We ran DFT-LDA on CaAl$_{2}$Si$_{2}$ (#164) and found that its D(E) averaged from about 0.2 eV below to about 0.2 eV above E$_{F}$ is 0.143 states/eV per atom. When Sb$_{2}$IrCoO$_{6}$ (#99) is calculated with DFT-LDA, the D(E) averaged from about 0.2 eV below to about 0.2 eV above E$_{F}$ is 0.561 states/eV per atom, the spin polarization near the Fermi level is -36.79 % and the highest spin magnetic moment among all atomic sites is 1.310 μB. We ran DFT-LDA on rock-salt TiN (#225) (-4.5% biaxial strain in the (001) plane, other dimensions held) and found that its D(E) averaged from about 0.2 eV below to about 0.2 eV above E$_{F}$ is 0.346 states/eV per atom, its average electron speed at the Fermi level is 8.140 10⁵ m/s, its E$_{strain}$ is 115.6 meV per atom and its mean in-plane stress σ$_{∥}$ (positive = tensile) is -49.87 GPa. We ran DFT (PBE) on CaMnOS (Pmmm) and found that its D(E) averaged from about 0.2 eV below to about 0.2 eV above E$_{F}$ is 0.353 states/eV per atom, its average electron speed at the Fermi level is 3.610 10⁵ m/s, its spin polarization near the Fermi level is -39.51 % and its highest spin magnetic moment among all atomic sites is 3.576 μB.